First-principles data

TaPd9Ga2 in P4/mmm, neutral Pd-on-Ga antisite, 48-atom cell by r²SCAN+SOC => density of states within about 0.4 eV of the Fermi energy 0.538 states/eV per atom
Sr2Ni3, (100) film, about 8 Å thick by HISS (remark: doubtful: the cells may be in different spin or electronic states, so their differences needn't come from the stated change) => workfunction 2.7 eV
ZrCd3 in Pm-3m, (111) surface, 7.5 Å film by LDA => density of states within about 0.2 eV of the Fermi energy 1.058 states/eV per atom
LaBiO2Se(010) surface in P21/m, no. 11, 8.1 Å thick layer by HSE12s (remark: doubtful: it includes the strain energy of another functional's geometry) => specific surface energy 0.6 J m-2
BaPdGeSi2 in I4mm, no. 107, As_Ge, 1 out of 5 by HSE06 (remark: doubtful: it includes the strain energy of another functional's geometry) => ΔE_sub -0.4 eV
Ir21AlCd2 in Immm, no. 71 by PET-MAD-S 1.6 (machine-learned potential) => formation energy per atom 0.0 eV atom⁻¹
FrHClBr in Pm, no. 6, V_Fr^0, supercell size: 32 atoms by PBEsol => net spin magnetisation per cell 1 μ_B, largest on-site spin moment 0.072 μ_B
VNi2Ga in Fm-3m by AM05 => density of states within about 0.4 eV of the Fermi energy 1.072 states/eV per atom
ordered Mg0.5Zn0.5Ag in Fm-3m, no. 225 by HSE06 (remark: doubtful: it includes the strain energy of another functional's geometry) => formation energy per atom -0.2 eV atom⁻¹
HfNbCN in P3m1, no. 156 by MS1 (remark: doubtful: it includes the strain energy of another functional's geometry) => formation energy per atom -1.1 eV atom⁻¹
ordered Ge0.5Si0.5O2(010) surface in Cmmm, no. 65, 15.3 Å thick layer by PBEsol => calculated smallest direct gap 2.311 eV
Mg2YPd(001) surface in Cmcm, no. 63, 12.4 Å thick layer by HSE06 => calculated bandgap 0.0 eV
Y3BiO4Se2 in Amm2, no. 38 by SevenNet-l3i5 (machine-learned potential) => B_0 79 GPa
CeCoC2(010) surface in Cc, no. 9, 7.8 Å thick layer by r²SCAN+rVV10 => calculated bandgap 0.0 eV
YScCu2Ga2 in P-3m1, Zr substituting for Sc, 1 in 6 by r2SCAN => ΔE_sub 0.3 eV
MnPd5 in Amm2, no. 38, V_Pd^0 (site 3 of 3), supercell size: 36 atoms, chemical potential limit: Pd-rich by r2SCAN (remark: doubtful: it includes the strain energy of another functional's geometry) => formation energy 1.2 eV
Bi4Al3GaO12 in P2, no. 3 by SevenNet-0 (machine-learned potential) => formation energy per atom -2.0 eV atom⁻¹
Fe7GaAl4(10-10) surface in P-3m1, no. 164, 3.5 Å thick layer by LDA => density of states within about 0.2 eV of the Fermi energy 0.937 states/eV per atom, spin polarization around the Fermi energy -24.41 %, largest on-site spin moment 2.430 μ_B
ordered Cd0.75Zn0.25O in Cmmm, no. 65, V_O^0 (next to 4 Cd and 2 Zn), 32-atom simulation cell, with respect to the elemental phases by HSE06 (remark: doubtful: it includes the strain energy of another functional's geometry) => formation energy 2.9 eV
Y5SbBi4 in Immm, no. 71, V_Bi^0 (site 2 of 2), 30-atom simulation cell, with respect to the elemental phases by SevenNet-l3i5 (machine-learned potential) => formation energy 2.6 eV
MgPt3 in Cmmm, no. 65 by r2SCAN => density of states within about 0.4 eV of the Fermi energy 0.631 states/eV per atom
LiBa2Sr2B3N6 in Fmmm by HSE06 => calculated density 4.280 g/cc, mean nearest-neighbour (NN) spacing 1.828 Å, cell length a 7.618 Å, unit-cell edge length b 10.49 Å, unit-cell parameter c 11.13 Å, mean nearest-neighbour (NN) distance of strontium for a coordination number of 6 2.684 Å
Sc2AsPO8 in Amm2, no. 38 by PBEsol => speed of sound (shear waves, polycrystal) 3.801 km/s, elastic-constant Debye temperature T_D 545.0 K
Ba2Ca2Au4BiSb3 in Cm, no. 8 by r2SCAN => calculated density 8.308 g/cc, mean nearest-neighbour (NN) spacing 2.966 Å, cell length a 19.38 Å, unit-cell edge length b 4.751 Å, unit-cell parameter c 8.235 Å, β (conventional cell) 115.1 degrees
zincblende magnesium selenide in F-43m, no. 216, Ti_Mg, 1 out of 27 by r2SCAN => net spin magnetisation per cell 2 μ_B, largest on-site spin moment 1.631 μ_B
CuGeAsS in R3m, no. 160, Si_Ge, 1 out of 13 by r2SCAN => cell length a 3.838 Å, unit-cell parameter c 18.79 Å, mean dopant-site bond length (CN = 4) 2.330 Å, volumetric strain based on volume per atom -0.386 %
ordered Mg0.5Hg0.5O in R-3m, no. 166, Ca_Mg, 1 out of 13 by r2SCAN => calculated maximum bandgap in the neighbourhood of the Fermi energy 2.438 eV, calculated energy gap between occupied and unoccupied states 2.438 eV
Cs2NaMnH6 in P-3m1 by r²SCAN+SOC => calculated maximum bandgap in the neighbourhood of the Fermi energy 1.186 eV, calculated energy gap between occupied and unoccupied states 0.700 eV
HfAuN(100) surface in I4/mmm, no. 139, 7.7 Å thick layer by optB88-vdW => calculated bandgap 0.0 eV
double perovskite LiLa2RuO6, Li_La^0, supercell size: 40 atoms by PBEsol+DMFT (remark: not the ground state) => maximum long-time d-shell magnetic moment in the paramagnetic phase 2.190 μ_B, highest instantaneous on-site magnetic moment of the d electrons 2.554 μ_B
WSTe in R3m, no. 160, 2D slab, 4 layers thick by r²SCAN+rVV10+SOC => calculated bandgap 0.3 eV
Ti5Rh3 in Im-3m, Co substituting for Rh, 1 in 12 by r2SCAN => cell length a 6.191 Å, mean dopant-site bond length (CN = 8) 2.642 Å, volumetric strain based on volume per atom -0.700 %